First-principles data

N on O's site near the interface of amorphous SiO2 on amorphous InGaZnO4, 3.0 Å into the amorphous InGaZnO4 from interface 1, at a site bonded to 1 Ga + 1 In + 2 Zn, Fermi level at the VBM of amorphous InGaZnO4, against N2 molecules and O2 molecules
functional: HISS
remark: one site in one model; includes a wider rearrangement of the stack; not converged with the cell's size; not checked against measurements
formation energy of the defect with charge q = +2: 0.35 eV

luzonite Ga<sub>0.75</sub>Al<sub>0.25</sub>As in #215, substitutional Te on the As site (Te<sub>As</sub>), ordered alloy
functional: r2SCAN with HSE06 band edges
remark: this method missed its lab check
highest stable charge state: 1 e
lowest stable charge state q: 0.00 e

rhombohedral perovskite LaAlO<sub>3</sub>, Sr–Sr complex (Sr<sub>La</sub>–Sr<sub>La</sub>), ground-state configuration in each charge state
functional: DD-r2SCAN
remark: rough, as the host's stress is far from linear; depends on the cell's size; not checked against measurements
lowest principal value of the force dipole tensor at defect charge q = 0 (positive when it dilates the crystal): -4.6 eV
middle principal value of the elastic dipole tensor P<sub>ij</sub> at q = 0 (positive = expands the crystal): 9.7 eV
maximum eigenvalue of the elastic dipole tensor P<sub>ij</sub> for q = 0 (positive = expansive): 16.0 eV

amorphous In-Zn-O with In:Zn = 1:5, O atom (bonded to 1 In and 3 Zn; 2.54 Å from the defect) at an O vacancy holding one H (charge -1; as H on metal; the missing O was bonded to 1 In and 3 Zn; nearest metals Zn at 1.7 Å, Zn at 1.9 Å, In at 2.1 Å, Zn at 2.6 Å and Zn at 2.9 Å)
functional: HSE06 on r2SCAN geometries
remark: such values missed their lab check; a learned potential made the glass; it may ionize in a larger cell; metals trap two of the electrons, and in HSE06 such forms are almost never as stable as charge +1
C_Q(¹⁷O): 2.45 MHz

amorphous In-Ga-Zn oxide (In:Ga:Zn = 3:2:1), O atom (neighbours Ga at 1.92 Å (which has 3 O), In at 2.13 Å (6 O), In at 2.16 Å (5 O); 3.0 Å from the defect) at an O vacancy (charge 0; the missing O was bonded to 3 In and 1 Ga; nearest metals Ga at 1.4 Å, In at 1.8 Å, In at 2.3 Å, In at 2.9 Å and Ga at 3.7 Å), 1 eV broadening, energy scale calibrated to ZnO's measured peak
functional: r2SCAN with half a core hole
remark: not checked against measurements; a learned potential made the glass; the structure isn't a minimum in HSE06
σ<sub>peak</sub> (O K-edge absorption, 1st of 3 peaks): 1.07 Mb
cross section at the 2nd of 3 maxima in the O K-edge NEXAFS: 0.89 Mb
O K-edge XANES intensity at the top of peak 3 of 3 (as a cross section): 0.85 Mb

hydroxylated wurtzite ZnO(0001), with 5.6 bridging OH per nm², C atom (in CH3In; bonded to 3 H and In) of the adsorbed product of the step O-H* + O-InMe2* → (O)2InMe* + CH4 (earlier: InMe3 binds at O-H and loses Me as CH4), coverage 0.92 per nm²
functional: HSE06 ΔSCF on r2SCAN+rVV10 geometries
remark: not checked against measurements; the slab has an unscreened polarization field; the product may have lower forms
C 1s BE shift relative to C coordinated to 3 H and one In in trimethylindium (TMI) vapor: -1.61 eV

vacancy-compensated Sr-doped Pca2₁ Hf<sub>0.5</sub>Zr<sub>0.5</sub>O<sub>2</sub>, Sr on 3.12% of cation sites and vacancies on 1.56% of O sites, in-plane lattice fixed to the polar phase's (001) plane at 0% biaxial strain, most stable orientation of this phase, one Zr<sub>16</sub>Hf<sub>15</sub>SrO<sub>63</sub> special quasirandom structure
functional: r2SCAN+rVV10
Sr effective coordination number: 6.3
mean bond length around Sr: 2.440 Å
Hf effective coordination number: 6.7
mean bond length around Hf: 2.129 Å
Zr effective coordination number: 6.6
mean bond length around Zr: 2.143 Å

Ni2Si in Pnma, interstitial Br, most stable site, Br takes a site of Si and pushes that atom out, Br next to 9 Ni and 1 Si, host Si/Ni displaced off the lattice sites
functional: r2SCAN
net Bader charge of bromine: -0.40 e
Br Bader volume: 15.6 Å^3

Ni (335) in #225, vicinal to (111), no surface reconstruction
functional: PBEsol
remark: not checked against measurements
surface energy γ: 2.59 J/m2
measured: Ni (Fm-3m): mean surface energy = 2.28 J/m² (crystal-vapor)

subsurface interstitial H under the stepped Rh(211) surface, the most weakly bound atom of an adsorbed layer of 15.5 H atoms/nm² (11 per cell), with the others left on the surface, most stable site up to 2.15 Å deep
functional: BEEF-vdW on rescaled rev-vdW-DF2 geometries
remark: the same calculation in rev-vdW-DF2 missed its lab check on pure metals
relative energy (on-surface hydrogen taken as zero): 0.51 eV

aqueous cleavage of the Si-O bond of Si(OH)2-O in the ring Si(OH)2O(SiH2O)3 (a cluster model of SiO2) by HF with H3PO4, associative mechanism, 3 additional explicit waters, preformed etchant complex at 1 mol/L
functional: ωB97M-V/SMD//B3LYP-D4
remark: this method missed its lab check
Gibbs energy of activation at 25 °C taken as the largest increase from the reactants or any preceding minimum: 56.3 kJ mol⁻¹
log₁₀(k<sub>TST</sub>/s⁻¹) per bond (25 °C, [preassociated etchant] = 1 M): 2.9

2H-MoS<sub>2</sub> in #194, O–Se complex (O<sub>S</sub>–Se<sub>S</sub>), 2H polytype, at the measured lattice, charge 0, C1 symmetry, local vibrational mode: the highest of 4
functional: r2SCAN
mode kinetic energy fraction on the defect O: 0.84
higher of the kinetic energy distribution (KED) fractions for the 2 molybdenum atoms 2.06 Å from the defect's oxygen: 0.03
squared amplitude of the normalised mass-weighted eigenvector on a Mo atom 2.06 Å from the defect O, smaller of 2 such values: 0.03
squared amplitude of the normalized mass-weighted eigenvector on a Mo atom 2.07 Å from the defect O: 0.03
inclination to the c axis of the motion of the oxygen atom in the defect: 2 °

Al–hfac bond scission in Al(hfac)* on copper(111), leaving Al* and hfac*, hfac: hexafluoroacetylacetonate
functional: RPBE//rev-vdW-DF2
remark: the top lies below the separated reactants or products
reaction barrier measured from the adsorbed reactant: 2.68 eV

β-Si<sub>3</sub>N<sub>4</sub>(0001) (NH<sub>2</sub>: 6.0/nm², NH: 6.0/nm²), reaction N-H* + GeF4 → N-GeF3* + HF (first ligand exchange), A<sub>cell</sub> = 1.50 nm²
functional: rev-vdW-DF2//r2SCAN+rVV10
remark: r2SCAN+rVV10 missed its lab check on barriers
E<sub>a</sub> (from the adsorbed state): 0.91 eV
transition-state energy relative to the separated reactants: -0.44 eV
E(TS) − E(adsorbed products): 0.16 eV
effective activation barrier E<sub>eff</sub> (maximum height of any state above any preceding state, desorption included): 0.99 eV

shorted capacitor of wurtzite Al0.67Sc0.33N (0001) on Mo(110) and under Ti-ended TiN(111), 8 cation planes thick, ordered alloy with zigzag chains of the rarer cation, bcc Mo and rock-salt TiN strained to fit the film, abrupt single-domain model, polarized toward the top interface, planes counted from the interface that the polarization points away from
functional: r2SCAN+rVV10
remark: not checked against measurements; the top electrode is strained by up to 5.6%
layer-projected DOS at the Fermi energy, cation layer 1: 0.040 per eV per cation
layer-projected DOS at the Fermi energy, cation layer 2: 0.0043 per eV per cation
layer-projected DOS at the Fermi energy, cation layer 3: 0.00054 per eV per cation
layer-projected DOS at the Fermi energy, cation layer 4: 9.2e-05 per eV per cation
layer-projected DOS at the Fermi energy, cation layer 5: 0.00025 per eV per cation
layer-projected DOS at the Fermi energy, cation layer 6: 0.0011 per eV per cation

amorphous In-Ga-O with In:Ga = 2:1, In atom (bonded to 5 O; 3.55 Å from the defect) at an O vacancy holding one H (charge -1; as H on metal; the missing O was bonded to 2 In and 1 Ga; nearest metals Ga at 1.9 Å, In at 2.2 Å, In at 2.3 Å, In at 3.0 Å and In at 3.6 Å)
functional: LAK on r2SCAN geometries
remark: such values missed their lab check, which had only other elements; a learned potential made the glass; it may ionize in a larger cell; metals trap two of the electrons, and in HSE06 such forms are almost never as stable as charge +1; includes a lasting rearrangement of the glass
¹¹⁵In quadrupolar coupling constant C_Q: 245 MHz